- the reaction RuCl2(CO)3(g) + CH3OH(g) → Ru(s) + HCHO(g) + 3 CO(g) + 2 HCl(g): r2SCAN+rVV10//rev-vdW-DF2 (remark: this method missed its lab check, putting depositions too far uphill) reaction energy from total electronic energies 3.76 eV, ΔG_rxn (200 °C, each gas at 1 bar) 0.75 eV, ΔG_rxn (300 °C, each gas at 1 bar) 0.21 eV, ΔG_rxn (400 °C, each gas at 1 bar) -0.32 eV
- reaction Mo((CH3)3CN)2Cl2(g) + 5 HCOOH(g) → Mo(s) + 2 CH3CN(g) + 9 HCHO(g) + 2 HCl(g) + H2O(g): RPBE//rev-vdW-DF2 (remark: this method missed its lab check, putting depositions too far uphill) reaction energy from total electronic energies 10.78 eV, ΔG_rxn (200 °C, each gas at 1 bar) 3.69 eV, ΔG_rxn (300 °C, each gas at 1 bar) 2.45 eV, ΔG_rxn (400 °C, each gas at 1 bar) 1.21 eV
- reaction Ir(acac)3(g) + 9/2 H2(g) → Ir(s) + 3 CH3CHCH2(g) + 3 CH2CO(g) + 3 H2O(g), acac: acetylacetonate: rev-vdW-DF2 (remark: this method missed its lab check, putting depositions too far uphill) reaction energy from total electronic energies 2.80 eV, ΔG_rxn (200 °C, each gas at 1 bar) -0.78 eV, ΔG_rxn (300 °C, each gas at 1 bar) -1.57 eV, ΔG_rxn (400 °C, each gas at 1 bar) -2.34 eV
- reaction RhF6(g) + 2 NH3(g) → Rh(s) + N2(g) + 6 HF(g): r2SCAN+rVV10//rev-vdW-DF2 (remark: this method missed its lab check, putting depositions too far uphill) reaction energy from total electronic energies -5.31 eV, ΔG_rxn (200 °C, each gas at 1 bar) -8.22 eV, ΔG_rxn (300 °C, each gas at 1 bar) -8.77 eV, ΔG_rxn (400 °C, each gas at 1 bar) -9.33 eV